Computed values

CaPdCd [Pnma, No. 62] | DFT (r2SCAN) | resistivity ρ at 300 K: 11.0 micro-ohm cm